Within r2SCAN with a full core hole, an O atom (neighbours Ga at 1.90 Å (which has 6 O), Ga at 2.00 Å (6 O), In at 2.14 Å (5 O)) in amorphous mixed oxide of indium, gallium and zinc in the atomic proportions 1:4:1 (defect-free, quenched sample 2, 1 eV broadening, energy scale calibrated to ZnO's measured peak) (remark: not checked against measurements; a learned potential made the glass) is found to have an O K-edge XANES peak height (absolute cross section, peak 1 of 3) of 0.99 Mb, an O K-edge absorption cross section at the 2nd of 3 peaks of 1.05 Mb and an O K-edge NEXAFS cross section at the 3rd of 3 maxima of 0.38 Mb.
Within r2SCAN with half a core hole, an O atom (of a hydroxyl; neighbours Zn at 1.99 Å (which has 4 O), Zn at 2.04 Å (4 O), Zn at 2.16 Å (5 O); H at 1.024 Å; 1.02 Å from the defect) at interstitial H (charge +1; as a hydroxyl; nearest metals Zn at 2.2 Å, Zn at 2.4 Å, Zn at 2.5 Å, Zn at 2.6 Å and Zn at 3.0 Å) in amorphous In-Zn oxide (In:Zn = 1:5) (1 eV broadening, energy scale calibrated to ZnO's measured peak) (remark: not checked against measurements; a learned potential made the glass; includes a lasting rearrangement of the glass) is found to have an O K-edge XANES peak height (absolute cross section, peak 1 of 2) of 1.06 Mb and an O K-edge absorption cross section at the 2nd of 2 peaks of 1.07 Mb.
An O atom (neighbours Zn at 1.91 Å (which has 4 O), In at 2.11 Å (6 O), In at 2.14 Å (6 O)) in amorphous In-Ga-Zn oxide (In:Ga:Zn = 10:1:1) (defect-free, quenched sample 6, 1 eV broadening, energy scale calibrated to ZnO's measured peak) was studied in r2SCAN with half a core hole (remark: not checked against measurements; a learned potential made the glass), where its O K-edge XANES peak height (absolute cross section, peak 1 of 3) equals 0.87 Mb, its O K-edge absorption cross section at the 2nd of 3 peaks equals 1.02 Mb and its O K-edge NEXAFS cross section at the 3rd of 3 maxima equals 0.40 Mb.
Within r2SCAN with a full core hole, an O atom (neighbours Ga at 1.84 Å (which has 4 O), Ga at 2.08 Å (5 O), In at 2.11 Å (6 O)) in amorphous ternary oxide containing indium and gallium in a mole ratio of 1 to 2 (defect-free, quenched sample 7, 1 eV broadening, energy scale calibrated to ZnO's measured peak) (remark: not checked against measurements; a learned potential made the glass) is found to have an O K-edge XANES peak height (absolute cross section, peak 1 of 3) of 1.22 Mb, an O K-edge absorption cross section at the 2nd of 3 peaks of 0.69 Mb and an O K-edge NEXAFS cross section at the 3rd of 3 maxima of 0.54 Mb.
An O atom (neighbours Zn at 1.97 Å (which has 4 O), Zn at 2.08 Å (4 O), In at 2.12 Å (5 O), In at 2.23 Å (6 O)) in amorphous In-Zn oxide (In:Zn = 2:1) (defect-free, quenched sample 6, 1 eV broadening, energy scale calibrated to ZnO's measured peak) was studied in r2SCAN with a full core hole (remark: not checked against measurements; a learned potential made the glass), where its O K-edge XANES peak height (absolute cross section, peak 1 of 3) equals 1.03 Mb, its O K-edge absorption cross section at the 2nd of 3 peaks equals 0.82 Mb and its O K-edge NEXAFS cross section at the 3rd of 3 maxima equals 0.50 Mb.
An O atom (neighbours Ga at 1.89 Å (which has 4 O), Zn at 2.07 Å (5 O), Zn at 2.09 Å (4 O), In at 2.20 Å (6 O)) in amorphous mixed oxide of indium, gallium and zinc in the atomic proportions 2:1:3 (defect-free, quenched sample 5, 1 eV broadening, energy scale calibrated to ZnO's measured peak) was studied in LAK with a full core hole on r2SCAN geometries (remark: not checked against measurements; a learned potential made the glass), where its O K-edge XANES peak height (absolute cross section, peak 1 of 2) equals 1.15 Mb and its O K-edge absorption cross section at the 2nd of 2 peaks equals 0.93 Mb.
An O atom (of a hydroxyl; neighbours Zn at 2.04 Å (which has 4 O), Zn at 2.08 Å (4 O), Zn at 2.15 Å (4 O); H at 0.983 Å; 0.98 Å from the defect) at interstitial H (charge +1; as a hydroxyl; nearest metals Zn at 2.4 Å, Zn at 2.5 Å, Zn at 2.5 Å, Ga at 3.0 Å and Zn at 3.0 Å) in amorphous Ga-Zn oxide (Ga:Zn = 1:1) (1 eV broadening, energy scale calibrated to ZnO's measured peak) was studied in LAK with a full core hole on r2SCAN geometries (remark: not checked against measurements; a learned potential made the glass), where its O K-edge XAS cross section at the maximum of the sole peak equals 1.72 Mb.
An O atom (neighbours Ga at 1.84 Å (which has 4 O), Ga at 1.88 Å (4 O), Zn at 1.95 Å (4 O)) in amorphous mixed oxide of indium, gallium and zinc in the atomic proportions 1:1:2 (defect-free, quenched sample 7, 1 eV broadening, energy scale calibrated to ZnO's measured peak) was studied in r2SCAN with half a core hole (remark: not checked against measurements; a learned potential made the glass), where its O K-edge XANES peak height (absolute cross section, peak 1 of 3) equals 1.08 Mb, its O K-edge absorption cross section at the 2nd of 3 peaks equals 1.21 Mb and its O K-edge NEXAFS cross section at the 3rd of 3 maxima equals 0.75 Mb.